{"compound": "ZB indium(III) phosphide", "system": "B at an interstitial site, charge +1, defect conc. 1E20 cm-3, w/o free-carrier scattering", "method": "r2SCAN + T-matrix and Boltzmann transport", "remark": "this method missed its lab check on dopants that give free carriers; the defect's scattering is probably a little low", "k_L (T = 200 K) [W/(m·K)]": 27.6, "k_L (T = 400 K) [W/(m·K)]": 15.7, "k_L (T = 600 K) [W/(m·K)]": 11.1}
{"compound": "α-aluminium oxide", "space_group": "R-3c, no. 167", "system": "Cu at an interstitial site, defect charge +1, conc. 1E20 cm-3, w/o free-carrier scattering, directional avg.", "method": "HSE06 (partly with r2SCAN force constants) + T-matrix and Boltzmann transport", "remark": "the same calculation in r2SCAN missed its lab check on dopants that give free carriers; the defect's scattering is probably a little low", "k_L (T = 200 K) [W/(m·K)]": 45.9, "k_L (T = 400 K) [W/(m·K)]": 21.1, "k_L (T = 600 K) [W/(m·K)]": 14.4}
{"compound": "monoclinic hafnium dioxide", "space_group": "P2_1/c, no. 14", "system": "substitutional P on the Hf site, q = -1, P relaxed off-site, no electron–phonon scattering, defect density 1e20 cm⁻³, isotropic average", "method": "HSE06 (partly with r2SCAN force constants) + T-matrix and Boltzmann transport", "remark": "the same calculation in r2SCAN missed its lab check on dopants that give free carriers; the defect's scattering is probably a little low; the host's anharmonic force constants fit less well than usual", "k_L (T = 200 K) [W/(m·K)]": 16.2, "k_L (T = 400 K) [W/(m·K)]": 8.39, "k_L (T = 600 K) [W/(m·K)]": 5.86}
{"compound": "cubic boron nitride", "space_group": "F-43m, no. 216", "system": "substitutional Cr on the B site, defect density 1e20 cm-3, +1 charge state, 2 unpaired spins, electron-phonon scattering not included", "method": "PBEsol (partly with r2SCAN force constants) + T-matrix and Boltzmann transport", "remark": "the same calculation in r2SCAN missed its lab check on dopants that give free carriers; the defect's scattering is probably a little low; leaves out scattering by the defect's spin or reorientation; from a small supercell, whose images affect the defect strongly", "k_L (T = 200 K) [W/(m·K)]": 554, "k_L (T = 400 K) [W/(m·K)]": 323, "k_L (T = 600 K) [W/(m·K)]": 271}
{"compound": "wurtzite AlN", "space_group": "P63mc", "system": "Cr on Al's site, charge +1, 2 unpaired electrons, no free-carrier scattering, 1e20 defects/cm³, averaged over directions", "method": "HSE06 (partly with r2SCAN force constants) + T-matrix and Boltzmann transport", "remark": "the same calculation in r2SCAN missed its lab check on dopants that give free carriers; the defect's scattering is probably a little low; leaves out scattering by the defect's spin or reorientation", "k_L (T = 200 K) [W/(m·K)]": 352, "k_L (T = 400 K) [W/(m·K)]": 155, "k_L (T = 600 K) [W/(m·K)]": 102}
{"compound": "zinc blende boron monophosphide", "space_group": "F-43m, no. 216", "system": "O at an interstitial site, neutral, defect concentration 1 × 10²⁰ cm⁻³", "method": "HSE06 (partly with r2SCAN force constants) + T-matrix and Boltzmann transport", "remark": "the same calculation in r2SCAN missed its lab check; from a small supercell, whose images affect the defect strongly", "k_L (T = 200 K) [W/(m·K)]": 419, "k_L (T = 400 K) [W/(m·K)]": 183, "k_L (T = 600 K) [W/(m·K)]": 126}
{"compound": "rutile GeO2", "space_group": "P42/mnm", "system": "Al on Ge's site, charge -1, no free-carrier scattering, 1e20 defects/cm³, averaged over directions", "method": "PBEsol (partly with r2SCAN force constants) + T-matrix and Boltzmann transport", "remark": "the same calculation in r2SCAN missed its lab check on dopants that give free carriers; the defect's scattering is probably a little low", "k_L (T = 200 K) [W/(m·K)]": 70.1, "k_L (T = 400 K) [W/(m·K)]": 29.6, "k_L (T = 600 K) [W/(m·K)]": 18.8}
{"compound": "wurtzite BeO", "space_group": "P63mc", "system": "averaged over directions", "experiment": "thermal conductivity = 270 W/(m K) (substrate ceramic)", "method": "HSE06 (partly with r2SCAN force constants) + Boltzmann transport (3- and 4-phonon and isotope scattering)", "remark": "not checked against measurements", "k_L (T = 200 K) [W/(m·K)]": 763, "k_L (T = 300 K) [W/(m·K)]": 382, "k_L (T = 400 K) [W/(m·K)]": 252, "k_L (T = 600 K) [W/(m·K)]": 148}
{"compound": "4H-carborundum", "system": "substitutional P on the C site, 1×10²⁰ cm⁻³ defects of charge +1 on quasi-cubic C sites of the 4H lattice, mean over crystal directions, ignoring scattering by free carriers", "method": "PBEsol (partly with r2SCAN force constants) + T-matrix and Boltzmann transport", "remark": "the same calculation in r2SCAN missed its lab check on dopants that give free carriers; the defect's scattering is probably a little low", "k_L (T = 200 K) [W/(m·K)]": 520, "k_L (T = 400 K) [W/(m·K)]": 190, "k_L (T = 600 K) [W/(m·K)]": 120}
{"compound": "B4 zinc(II) oxide", "system": "substitutional Ga on the Zn site, defect charge +1, conc. 1E20 cm-3, w/o free-carrier scattering, directional avg.", "method": "r2SCAN + T-matrix and Boltzmann transport", "remark": "this method missed its lab check on dopants that give free carriers; the defect's scattering is probably a little low", "k_L (T = 200 K) [W/(m·K)]": 72.7, "k_L (T = 400 K) [W/(m·K)]": 31.1, "k_L (T = 600 K) [W/(m·K)]": 19.0}
{"compound": "C", "space_group": "Fd-3m", "system": "interstitial Li, charge -1, no free-carrier scattering, 1e20 defects/cm³", "method": "HSE06 (partly with r2SCAN force constants) + T-matrix and Boltzmann transport", "remark": "the same calculation in r2SCAN missed its lab check on dopants that give free carriers; from a small supercell, whose images affect the defect strongly", "k_L (T = 200 K) [W/(m·K)]": 2140, "k_L (T = 400 K) [W/(m·K)]": 704, "k_L (T = 600 K) [W/(m·K)]": 527}
{"compound": "alpha-gallium(III) nitride", "system": "substitutional F on the N site, direction-averaged, neutral vacancy-interstitial-type complex with fluorine off-center, concentration 1x10^20 cm^-3", "method": "PBEsol (partly with r2SCAN force constants) + T-matrix and Boltzmann transport", "remark": "the same calculation in r2SCAN missed its lab check", "k_L (T = 200 K) [W/(m·K)]": 101, "k_L (T = 400 K) [W/(m·K)]": 63.0, "k_L (T = 600 K) [W/(m·K)]": 47.7}
{"compound": "cubic indium(III) arsenide", "space_group": "F-43m, no. 216", "system": "substitutional Si on the As site, charge -1, defect conc. 1E20 cm-3, w/o free-carrier scattering", "method": "PBEsol (partly with r2SCAN force constants) + T-matrix and Boltzmann transport", "remark": "the same calculation in r2SCAN missed its lab check on dopants that give free carriers; the defect's scattering is probably a little low; the host's gap nearly or wholly closes in this functional", "k_L (T = 200 K) [W/(m·K)]": 27.8, "k_L (T = 400 K) [W/(m·K)]": 12.5, "k_L (T = 600 K) [W/(m·K)]": 7.67}
{"compound": "3C-gallium(III) phosphide", "system": "substitutional La on the Ga site, neutral, defect concentration 1 × 10²⁰ cm⁻³", "method": "HSE06 (partly with r2SCAN force constants) + T-matrix and Boltzmann transport", "remark": "the same calculation in r2SCAN missed its lab check; from a small supercell, whose images affect the defect strongly", "k_L (T = 200 K) [W/(m·K)]": 39.2, "k_L (T = 400 K) [W/(m·K)]": 24.7, "k_L (T = 600 K) [W/(m·K)]": 18.7}
{"compound": "diamond cubic elemental silicon", "system": "substitutional Gd dopant, off-centre Gd configuration, q = +1, n_def = 1 × 10^20 cm^-3, phonon–electron scattering omitted", "method": "r2SCAN + T-matrix and Boltzmann transport", "remark": "this method missed its lab check on dopants that give free carriers", "k_L (T = 200 K) [W/(m·K)]": 57.7, "k_L (T = 400 K) [W/(m·K)]": 37.5, "k_L (T = 600 K) [W/(m·K)]": 29.1}
{"compound": "α-germanium", "system": "substitutional Re dopant, charge -1, defect conc. 1E20 cm-3, w/o free-carrier scattering", "method": "PBEsol (partly with r2SCAN force constants) + T-matrix and Boltzmann transport", "remark": "the same calculation in r2SCAN missed its lab check on dopants that give free carriers; the host's gap nearly or wholly closes in this functional", "k_L (T = 200 K) [W/(m·K)]": 44.3, "k_L (T = 400 K) [W/(m·K)]": 24.3, "k_L (T = 600 K) [W/(m·K)]": 16.6}